Simulation summary

[DFT-r2SCAN] initially adsorbate-free Al(111) slab with F added at an areal density of 3.6 nm⁻², recoil ejection of AlF from the surface, kick along the outward normal to the group AlF as a whole with ligands that it shared with its neighbours, which has 8 Al-Al and 1 F-Al bonds to the surface and whose Al lies 3.72 Å below the highest atom, 0.83 nm² cell at 0 K: average Al-Al bond length to the surface before the kick = 2.86 Å, F–Al bond length to the surface before the recoil = 1.78 Å, pre-kick Al-F bond length in the group = 1.89 Å, total QTAIM charge of the group prior to recoil = -0.45 e, Bader charge on the kicked Al atom before the kick = 0.49 e, avg. Bader charge (bonded Al neighbors, pre-kick) = 0.26 e